Crystal; Symmetry; expt.; Method; Result
GeLiO5Ta; No. 9; -; r²SCAN; "ρ 5.64 g/cm3; formation energy ΔEcp relative to the most competing phases 5 meV/atom; atomization energy per atom 5.97 eV/atom"
TbWC2; Pnma; -; r²SCAN; "signed spin polarisation of the current (majority +, minority −) 0.0 %; smallest principal value of the plasma frequency tensor 2.48 eV; largest principal plasma frequency 3.67 eV; resistivity–mean free path product 22.5 10⁻¹⁶ Ω m²; ρ0λ along the optimal transport axis 17.9 10⁻¹⁶ Ω m²; ρλ along the worst axis 32.9 10⁻¹⁶ Ω m²"
antiperovskite NPSr3; No. 221; -; r2SCAN+rVV10; net spin moment 0.0 μB/atom
PdSe2Te3; No. 164; -; LDA; net spin moment 0.0 μB/atom
Al2AsGaS3; No. 8; -; HSE06; theoretical E_gap 2.1 eV
Li2O6SnTe; No. 34; -; r²SCAN; "electron DOS mass 0.46 mₑ; effective electron mass mn* in the direction of lowest mass 0.40 mₑ; maximum directional electron effective mass 0.59 mₑ; energy separation to the next conduction band at the CBM 1.76 eV; hole density-of-states effective mass 3.79 mₑ; lowest hole effective mass in any crystal direction 1.33 mₑ"
Bi2O7Pb4; No. 42; -; r2SCAN+rVV10; atomic volume 19 Å³/atom
Ba2TiSi2O8; P4bm; -; r²SCAN; net spin moment 0.0 μB/atom
Ca3PbF4; P4/mmm; -; r2SCAN+rVV10; "ρ 4.76 g/cm3; formation energy ΔEcp relative to the most competing phases 6 meV/atom; atomization energy per atom 5.04 eV/atom; density of states at the Fermi energy 0.15 per eV per atom"
Sn(NH3)Br2; Cm; Sn(NH3)Br2 (phase not stated): formation enthalpy = -384 kJ/mol, or -0.569 eV/atom (single crystal); r2SCAN+rVV10; heat of formation -0.6 eV/atom
I4PbSn; No. 10; -; HSE06; theoretical E_gap 2.5 eV
Cl6ILi; No. 148; -; r2SCAN+rVV10; theoretical E_gap 2.6 eV
NaBaN; P4/nmm; -; rev-vdW-DF2; heat of formation -0.1 eV/atom
AsNTh; No. 129; -; r2SCAN+rVV10; "solar absorptance of a flat surface 41 %; plasmonic figure of merit −ε′/ε″ at 1064 nm 3.69; reflectivity R(λ = 1064 nm) 70 %; T_vis (daylight, 10 nm thick film) 85 %; difference in reflectivity between polarization directions at a wavelength of 1064 nm 69 points"
F6MgTi; No. 148; -; r²SCAN; net spin moment 0.0 μB/atom
I3La4Si2Te; No. 6; -; a learned potential, which relaxed it where DFT didn't; "V (MLIP-relaxed) 32.24 Å³/atom; ΔEf (MLIP-only relaxation) -1.384 eV/atom; energy above hull after MLIP-only relaxation 41 meV/atom"